Computed values

With rev-vdW-DF2, we obtain for Al(N(CH3)2)2 adsorbed on Al-terminated θ-CuAl2(001) (remark: this method missed its lab check) a formation energy (reference phases: Al(s), CH4(g), NH3(g), H2(g)) of 1.49 eV. Calculations on Mg on Sn's site in rutile SnO2 in P42/mnm (charge +1, spin 3/2, about Cs symmetry) with r2SCAN on HSE06 geometries (remark: a lower, rearranged state exists; the ground state is unsure) yield a total spin population on the Mg atoms of -0.01 electrons, a total spin population on the O atoms of 3.07 electrons and a total spin population on the Sn atoms of -0.06 electrons. Calculations on dichlorobis(cyclopentadienyl)hafnium adsorbed on a full inhibitor layer of (dimethylamino)trimethylsilane (bound by SiMe3(NMe2) + H* → SiC3H9* + C2H7N; 2.8 per nm²), less one molecule per cell, on non-crystalline SiO2 with 4.1 surface OH groups per square nanometer (1.45 nm² cell) with transition-state theory on rev-vdW-DF2//r2SCAN+rVV10 (remark: not checked against measurements; one patch of a glass that a learned potential made; the slab has a lower form; with estimated vibrations) yield an Arrhenius activation energy for molecular desorption (250 °C) of 0.65 eV, a log10 of the rate constant for non-dissociative desorption in s⁻¹ at 150 °C of 9.9, a log10 of the rate constant for non-dissociative desorption in s⁻¹ at 250 °C of 11.4 and a log10 of the rate constant for non-dissociative desorption in s⁻¹ at 350 °C of 12.4. With rev-vdW-DF2 on r2SCAN+rVV10 geometries, we obtain for the reaction Si-C + H2O → Si-OH + H-C of one molecule with one Si-C bond in amorphous SiOCN with 11% H (modelled as Si40O40N18C10H14) (at one 1.98 Å bond picked for a low transition state, with the attacked Si bonded to 3 O and 1 C, and the leaving C to 2 H and 2 Si at angles of 101°, 102° and 140° to the bond) (remark: not checked against measurements; the glass is a bond-switching model) an initial-state energy (molecule next to the bond) referenced to the free gas and the bare glass of 0.26 eV. Calculations on an O atom (bonded to 2 In and 2 Zn; to 3 In and 1 Zn without the defect; 2.61 Å from the defect) at an O vacancy (charge +2; the missing O was bonded to 3 In and 1 Zn; nearest metals Zn at 2.1 Å, In at 2.5 Å, In at 2.8 Å, In at 2.9 Å and Zn at 3.2 Å) in amorphous phase of In-Ga-Zn-O with 5:1:3 cation stoichiometry with LAK on r2SCAN geometries (remark: such values missed their lab check; a learned potential made the glass; includes a lasting rearrangement of the glass) yield a nuclear quadrupole coupling constant C_Q of ¹⁷O of 2.27 MHz. With PBEsol + Boltzmann transport with a constant mean free path, we obtain for monoclinic Ni5Ge3 in C2/c (r2SCAN structure, axes c < b < a) (remark: not checked against measurements) a [ρ(B) − ρ(0)]/ρ(0) (orbital, B ⊥ J, mean of three axes, Bλ = 100 T nm) of 4.2 %, a [ρ(B) − ρ(0)]/ρ(0) (orbital, B ⊥ J, mean of three axes, Bλ = 1000 T nm) of 89 %, a longitudinal orbital MR (three-axis average, field × mean free path = 100 T nm) of 2.2 % and a longitudinal orbital MR (three-axis average, field × mean free path = 1000 T nm) of 36 %. With r2SCAN+rVV10//rev-vdW-DF2, we obtain for AlH2I on Al-terminated RuAl(100) (remark: the same calculation in rev-vdW-DF2 missed its lab check) a binding energy to the surface (negative if bound) of -2.87 eV and a ΔEf (vs. Al(s), HI(g), H2(g)) of -2.86 eV. With r²SCAN, we obtain for an hcp Zr bicrystal boundary of symmetric tilt type, GB plane (11-21), tilt axis [1-100] a nearest-neighbor Zr-Zr distance (shortest) of 3.02 Å. With ωB97X-D3(BJ), we obtain for gaseous SiCl2(SMe)⁻ (singlet, anion of: dichloro(methanethiolato)silicon) a Hirshfeld charge on Si of -0.07 e, a q_Hirshfeld per Cl atom of -0.31 e and a Hirshfeld charge on the methanethiolato ligand of -0.32 e. With ωB97X-D3(BJ), we obtain for the gas-phase protolysis ZnCl2 + CH3OH → Zn(CH3O)Cl + HCl a ΔSr(T = 298 K, P = 1 bar) of 4.4 J/(mol K) and a ΔZPE_rxn of -11.7 kJ mol⁻¹. Calculations on the gas-phase ion-pair formation e⁻ + NiCp(OH) → Ni(OH)⁺ + Cp⁻ + e⁻ with B2GP-PLYP-D3(BJ)//ωB97X-D3(BJ) (remark: not checked against measurements) yield a thermochemical threshold at 0 K of 10.05 eV. Calculations on C54 TiSi2(001) with one adsorbed Ru atom per cell (157 Å² surface cell, with a the shortest axis and c the longest) with PBEsol + Boltzmann transport (remark: the same calculation in r2SCAN missed its lab check on pure metals; the bare face reconstructs in this cell; includes a change of the whole surface's reconstruction) yield a degree of diffuse electron scattering, 1 - p (0 when purely specular) of 0.767, a (ρ_film − ρ0)·t/2 for a thick film with two identical surfaces, averaged over current directions of 12.65 μΩ cm nm, a Δρ·d per surface, thick-film limit, I ∥ [100] of 13.75 μΩ cm nm, a Δρ·d per surface, thick-film limit, I ∥ [010] of 11.55 μΩ cm nm, a diffuse electron scattering cross section per defect of 81.9 Å² and a resistivity-thickness product increment from surface defects, per unit areal density (1 nm⁻²), referenced to the clean surface of 13.51 μΩ cm nm. With transition-state theory on r2SCAN+rVV10, we obtain for HfI4 adsorbed on a full inhibitor layer of acetic acid (bound by AcOH + OH* → C2H3O2* + H2O; 6.7 per nm²) on non-crystalline HfO2 with 6.7 surface OH groups per square nanometer (1.19 nm² cell, gas at 10 Pa) (remark: not checked against measurements; one patch of a glass that a learned potential made; with estimated vibrations) a log₁₀ of the equilibrium fractional surface coverage of the undissociated molecule at 250 °C, reactions excluded of -0.2. With rev-vdW-DF2, we obtain for 4L MoS2 (AbA/CaC/AbA/BaB) (sites lettered from the bottom, anions in capitals) (remark: not checked against measurements) an absolute VBM position (referenced to the vacuum above) of -5.576 eV and a conduction-band minimum (CBM) measured from the upper-surface vacuum level of -4.587 eV. With r2SCAN+rVV10, we obtain for the reaction MoO2Cl2 → MoO2Cl* + Cl* at a full inhibitor layer of butylphosphonic acid (bound by BuPO3H2 → PC4H10O3* + ½ H2; 5.7 per nm²), less one molecule per cell, on bare Ru(0001) (1.57 nm² cell) (remark: not checked against measurements; the reference layer relaxed to a lower form) an energy of the adsorbed products relative to the separated reactants of -2.35 eV. Calculations on acetylacetone (enol) adsorbed on Ge(100)-(2×1), with one OH and one H on each dimer, and every OH on the same side of the row (coverage 0.78 per nm², intact) with r2SCAN+rVV10 yield a q_ads (Bader, net) of 0.01 e and a change in vacuum level on adsorption of -0.55 eV.